DFT results

With HISS, we obtain for a nearest-neighbor Ge_Si–Hf_Si pair in β-Si3N4 (net spin 0 μB at charge 0 and 1 μB at charge -1) (remark: one charge is never the lowest (negative U); the pair isn't bound at some charges; such values missed their lab check) a relaxation energy (charge 0, from the geometry of charge -1) of 1.14 eV, a Huang Rhys factor (charge 0, from the geometry of charge -1) of 27, an effective phonon energy (charge 0, along the 0/-1 configuration coordinate) of 37 meV, a relaxation energy (charge -1, from the geometry of charge 0) of 0.92 eV, a Huang Rhys factor (charge -1, from the geometry of charge 0) of 22 and an effective phonon energy (charge -1, along the 0/-1 configuration coordinate) of 34 meV.
With r2SCAN, we obtain for V_Ti in anatase TiO2 (#141) (net spin 2 μB at charge 0 and 1 μB at charge -1, in a metastable form at charge -1) (remark: one charge is never the lowest (negative U); such values missed their lab check) a relaxation energy (charge 0, from the geometry of charge -1) of 1.21 eV, a Huang Rhys factor (charge 0, from the geometry of charge -1) of 41, an effective phonon energy (charge 0, along the 0/-1 configuration coordinate) of 25 meV and an effective phonon energy (charge -1, along the 0/-1 configuration coordinate) of 34 meV.
Calculations on Re_Al in AlN (net spin 1 μB at charge -1 and 0 μB at charge -2, in a metastable form at charge -1) with HSE06 (remark: such values missed their lab check) yield a relaxation energy (charge -1, from the geometry of charge -2) of 0.84 eV, a Huang Rhys factor (charge -1, from the geometry of charge -2) of 27, an effective phonon energy (charge -1, along the -1/-2 configuration coordinate) of 25 meV, a relaxation energy (charge -2, from the geometry of charge -1) of 0.86 eV, a Huang Rhys factor (charge -2, from the geometry of charge -1) of 27 and an effective phonon energy (charge -2, along the -1/-2 configuration coordinate) of 26 meV.
Calculations on Hf on Al's site next to interstitial H in alpha-Al2O3 (R-3c) (net spin 0 μB at charge +2 and 1 μB at charge +1, in a metastable form at charge +1) with HSE06 (remark: one charge is never the lowest (negative U); the pair isn't bound at some charges; such values missed their lab check) yield a relaxation energy (charge +2, from the geometry of charge +1) of 1.13 eV, a Huang Rhys factor (charge +2, from the geometry of charge +1) of 15, an effective phonon energy (charge +2, along the +2/+1 configuration coordinate) of 66 meV, a relaxation energy (charge +1, from the geometry of charge +2) of 1.13 eV, a Huang Rhys factor (charge +1, from the geometry of charge +2) of 15 and an effective phonon energy (charge +1, along the +2/+1 configuration coordinate) of 64 meV.
Calculations on a nearest-neighbor Al_Ge–In_Ge pair in Ge (net spin 1 μB at charge -1 and 0 μB at charge -2) with HISS (remark: the pair isn't bound at some charges; such values missed their lab check) yield a relaxation energy (charge -1, from the geometry of charge -2) of 0.17 eV, a Huang Rhys factor (charge -1, from the geometry of charge -2) of 11, an effective phonon energy (charge -1, along the -1/-2 configuration coordinate) of 16 meV, a relaxation energy (charge -2, from the geometry of charge -1) of 0.20 eV, a Huang Rhys factor (charge -2, from the geometry of charge -1) of 11 and an effective phonon energy (charge -2, along the -1/-2 configuration coordinate) of 19 meV.
Calculations on C on As's site next to a vacancy of As in zinc-blende GaAs (F-43m) (net spin 0 μB at charge +2 and 1 μB at charge +1) with DD-r²SCAN (remark: one charge is never the lowest (negative U); such values missed their lab check) yield a relaxation energy (charge +2, from the geometry of charge +1) of 0.54 eV, a Huang Rhys factor (charge +2, from the geometry of charge +1) of 42, an effective phonon energy (charge +2, along the +2/+1 configuration coordinate) of 13 meV, a relaxation energy (charge +1, from the geometry of charge +2) of 0.35 eV, a Huang Rhys factor (charge +1, from the geometry of charge +2) of 30 and an effective phonon energy (charge +1, along the +2/+1 configuration coordinate) of 12 meV.
Calculations on N_B in c-BN (net spin 1 μB at charge -1 and 0 μB at charge -2, in a metastable form at charge -2) with HSE06 (remark: such values missed their lab check) yield a relaxation energy (charge -1, from the geometry of charge -2) of 0.73 eV, a Huang Rhys factor (charge -1, from the geometry of charge -2) of 7.7, an effective phonon energy (charge -1, along the -1/-2 configuration coordinate) of 87 meV, a relaxation energy (charge -2, from the geometry of charge -1) of 0.87 eV, a Huang Rhys factor (charge -2, from the geometry of charge -1) of 8.7 and an effective phonon energy (charge -2, along the -1/-2 configuration coordinate) of 92 meV.
With HSE06, we obtain for a nearest-neighbor Mo_In–V_In pair in bixbyite In2O3 (on the In site with 6 O neighbours at a mean 2.19 Å and the In site with 6 O neighbours at a mean 2.19 Å, net spin 0 μB at charge +2 and 1 μB at charge +1, in a metastable form at charge +1) (remark: one charge is never the lowest (negative U); from an extrapolated curve; such values missed their lab check) a relaxation energy (charge +1, from the geometry of charge +2) of 1.11 eV and a Huang Rhys factor (charge +1, from the geometry of charge +2) of 30.
Calculations on O_i in MgO (net spin 1 μB at charge +1 and 0 μB at charge 0) with HISS (remark: such values missed their lab check) yield a relaxation energy (charge +1, from the geometry of charge 0) of 1.36 eV, a Huang Rhys factor (charge +1, from the geometry of charge 0) of 27, an effective phonon energy (charge +1, along the +1/0 configuration coordinate) of 42 meV, a relaxation energy (charge 0, from the geometry of charge +1) of 1.79 eV, a Huang Rhys factor (charge 0, from the geometry of charge +1) of 24 and an effective phonon energy (charge 0, along the +1/0 configuration coordinate) of 70 meV.
Calculations on Co on Y's site in cubic Y2O3 (Ia-3) (on the Y site with 6 O neighbours at a mean 2.28 Å, net spin 3 μB at charge -1 and 2 μB at charge -2, in a metastable form at charge -1) with r2SCAN (remark: from an extrapolated curve; such values missed their lab check) yield a relaxation energy (charge -2, from the geometry of charge -1) of 1.52 eV.
Calculations on Sb on La's site in hexagonal La2O3 (P-3m1) (net spin 1 μB at charge +1 and 0 μB at charge 0) with r2SCAN (remark: one charge is never the lowest (negative U); such values missed their lab check) yield a relaxation energy (charge +1, from the geometry of charge 0) of 0.93 eV, a Huang Rhys factor (charge +1, from the geometry of charge 0) of 24, an effective phonon energy (charge +1, along the +1/0 configuration coordinate) of 32 meV, a relaxation energy (charge 0, from the geometry of charge +1) of 1.10 eV, a Huang Rhys factor (charge 0, from the geometry of charge +1) of 29 and an effective phonon energy (charge 0, along the +1/0 configuration coordinate) of 32 meV.
Calculations on Y_Zr in monoclinic ZrO2 (net spin 2 μB at charge +1 and 1 μB at charge 0, in a metastable form at charge +1) with HSE06 (remark: the same atoms are lower as another defect; from an extrapolated curve; such values missed their lab check) yield a relaxation energy (charge +1, from the geometry of charge 0) of 1.07 eV and a Huang Rhys factor (charge +1, from the geometry of charge 0) of 28.
With DD-r²SCAN, we obtain for a nearest-neighbor Cd_Ga–V_Ga pair in GaN (net spin 2 μB at charge -2 and 1 μB at charge -3) (remark: the pair isn't bound at some charges; such values missed their lab check) a relaxation energy (charge -2, from the geometry of charge -3) of 0.59 eV, a Huang Rhys factor (charge -2, from the geometry of charge -3) of 14, an effective phonon energy (charge -2, along the -2/-3 configuration coordinate) of 36 meV, a relaxation energy (charge -3, from the geometry of charge -2) of 0.66 eV, a Huang Rhys factor (charge -3, from the geometry of charge -2) of 15 and an effective phonon energy (charge -3, along the -2/-3 configuration coordinate) of 40 meV.
Calculations on Mg_Ge in alpha-quartz GeO2 (#152) (net spin 0 μB at charge 0 and 1 μB at charge -1, in a metastable form at charge -1) with HISS (remark: it has rearranged away from the named sites; from an extrapolated curve; such values missed their lab check) yield a relaxation energy (charge -1, from the geometry of charge 0) of 2.39 eV.
Calculations on C_S in 2H-MoS2 (net spin 0 μB at charge 0 and 1 μB at charge -1) with DD-r²SCAN (remark: such values missed their lab check) yield a relaxation energy (charge 0, from the geometry of charge -1) of 0.10 eV, a Huang Rhys factor (charge 0, from the geometry of charge -1) of 3.3, an effective phonon energy (charge 0, along the 0/-1 configuration coordinate) of 31 meV, a relaxation energy (charge -1, from the geometry of charge 0) of 0.14 eV, a Huang Rhys factor (charge -1, from the geometry of charge 0) of 3.6 and an effective phonon energy (charge -1, along the 0/-1 configuration coordinate) of 39 meV.
With r2SCAN, we obtain for H_i in cuprite Cu2O (net spin 0 μB at charge +1 and 1 μB at charge 0, in a metastable form at charge 0) (remark: such values missed their lab check) a relaxation energy (charge +1, from the geometry of charge 0) of 0.42 eV.
With DD-RSH-CAM, we obtain for Pt_i in cubic BAs (#216) (remark: a lower state may be missing; unreliable, as a larger cell changes the relaxation energy greatly; this method missed its lab check on levels) a relaxation energy (electron capture at charge +1) of 0.33 eV and a mean phonon energy (electron capture at charge +1) of 35 meV.
With HISS, we obtain for Ir_Sn in cassiterite (SnO2) (net spin 1 μB at charge +2 and 2 μB at charge +1) (remark: such values missed their lab check) a relaxation energy (charge +2, from the geometry of charge +1) of 0.79 eV, a Huang Rhys factor (charge +2, from the geometry of charge +1) of 16, an effective phonon energy (charge +2, along the +2/+1 configuration coordinate) of 40 meV, a relaxation energy (charge +1, from the geometry of charge +2) of 0.89 eV, a Huang Rhys factor (charge +1, from the geometry of charge +2) of 17 and an effective phonon energy (charge +1, along the +2/+1 configuration coordinate) of 44 meV.
With HISS, we obtain for a nearest-neighbor Ga_Zn–V_Zn pair in ZnO (net spin 2 μB at charge +1 and 1 μB at charge 0) (remark: such values missed their lab check) a relaxation energy (charge +1, from the geometry of charge 0) of 0.92 eV, a Huang Rhys factor (charge +1, from the geometry of charge 0) of 29, an effective phonon energy (charge +1, along the +1/0 configuration coordinate) of 27 meV, a relaxation energy (charge 0, from the geometry of charge +1) of 1.08 eV, a Huang Rhys factor (charge 0, from the geometry of charge +1) of 29 and an effective phonon energy (charge 0, along the +1/0 configuration coordinate) of 33 meV.
With DD-r²SCAN, we obtain for P on Si's site next to a vacancy of Si in α-quartz SiO2 (P3221) (net spin 1 μB at charge -2 and 0 μB at charge -3, in a metastable form at charge -3) (remark: one charge is never the lowest (negative U); an unsure charge correction; such values missed their lab check) a relaxation energy (charge -2, from the geometry of charge -3) of 1.69 eV and a relaxation energy (charge -3, from the geometry of charge -2) of 1.82 eV.
Calculations on Be_Si in 3C-SiC (#216) (net spin 1 μB at charge -1 and 0 μB at charge -2) with DD-r²SCAN (remark: such values missed their lab check) yield a relaxation energy (charge -1, from the geometry of charge -2) of 0.58 eV, a Huang Rhys factor (charge -1, from the geometry of charge -2) of 9.8, an effective phonon energy (charge -1, along the -1/-2 configuration coordinate) of 55 meV, a relaxation energy (charge -2, from the geometry of charge -1) of 0.79 eV, a Huang Rhys factor (charge -2, from the geometry of charge -1) of 10 and an effective phonon energy (charge -2, along the -1/-2 configuration coordinate) of 74 meV.
Calculations on H_i in tetragonal ZrSiO4 (#141) (net spin 0 μB at charge +1 and 1 μB at charge 0) with r2SCAN (remark: one charge is never the lowest (negative U); from an extrapolated curve; such values missed their lab check) yield a relaxation energy (charge 0, from the geometry of charge +1) of 0.52 eV and a Huang Rhys factor (charge 0, from the geometry of charge +1) of 10.
Calculations on a nearest-neighbor Sn_Si–N_i pair in Si (net spin 1 μB at charge 0 and 0 μB at charge -1, in a metastable form at charge 0) with r2SCAN (remark: such values missed their lab check) yield a relaxation energy (charge 0, from the geometry of charge -1) of 0.19 eV, a Huang Rhys factor (charge 0, from the geometry of charge -1) of 10, an effective phonon energy (charge 0, along the 0/-1 configuration coordinate) of 18 meV, a relaxation energy (charge -1, from the geometry of charge 0) of 0.14 eV, a Huang Rhys factor (charge -1, from the geometry of charge 0) of 7.8 and an effective phonon energy (charge -1, along the 0/-1 configuration coordinate) of 18 meV.
Calculations on V_O in rhombohedral AlLaO3 (#167) (net spin 0 μB at charge +2 and 1 μB at charge +1) with HISS (remark: such values missed their lab check) yield a relaxation energy (charge +2, from the geometry of charge +1) of 1.28 eV, a Huang Rhys factor (charge +2, from the geometry of charge +1) of 36, an effective phonon energy (charge +2, along the +2/+1 configuration coordinate) of 31 meV, a relaxation energy (charge +1, from the geometry of charge +2) of 1.32 eV, a Huang Rhys factor (charge +1, from the geometry of charge +2) of 36 and an effective phonon energy (charge +1, along the +2/+1 configuration coordinate) of 32 meV.